Formula & Space group & System & Method & Result \\
\hline
Al₂Mg₁₉O₂₈V₆ & R3 & - & r2SCAN+U & bulk modulus B_0 166 GPa \\
Li₅N & Pmma & - & r²SCAN & magnetic moment per atom 0.00 Bohr magnetons per atom \\
Hf₂Ni₉Zr & R3̄m & (022̄1) slab, no spin & r²SCAN & surface energy 2.39 J m-2 \\
Mo₃V₅Zr₄ & P6̄m2 & - & r²SCAN & bulk modulus B_0 131 GPa \\
Mo₂O₅Zr & P1̄ & - & r²SCAN & largest local moment 0.26 Bohr magnetons; magnetic polarization J 0.00 T; unsigned degree of spin polarisation at E_F 1 % \\
Sn2VO6 & P42/mnm & - & r2SCAN+U+rVV10 & largest local moment 0.82 Bohr magnetons; magnetic polarization J 0.00 T; energy change from FM to the most stable non-FM ordering -5 meV per magnetic atom \\
CoGeNS2 & P63/mmc & - & r2SCAN+rVV10 & theoretical band gap E_g 0.61 eV \\
GeTe₆Y₂Zr & C2/m & - & r2SCAN+rVV10 & heat of formation -1.09 eV atom⁻¹ \\